First-principles data

the aqueous cleavage of the Si-O bond of Si(NH2)3-OSiH3 (a cluster model of silicon oxynitride) by H2PO4⁻ (3 further explicit waters, etchant at 1 mol/L, associative path) was studied in ωB97M-V/SMD//B3LYP-D4 (remark: this method missed its lab check), where its electronic energy of the reactant complex relative to the separated reactants equals -48.6 kJ/mol, its electronic energy of the first transition state relative to the separated reactants (Si-O forms and H transfer) equals -29.3 kJ/mol, its electronic energy of the first intermediate relative to the separated reactants (adduct) equals -85.5 kJ/mol, its electronic energy of the second transition state relative to the separated reactants (H transfer) equals -74.9 kJ/mol, its electronic energy of the second intermediate relative to the separated reactants (adduct) equals -107.9 kJ/mol and its electronic energy of the third transition state relative to the separated reactants (H transfer) equals -68.3 kJ/mol.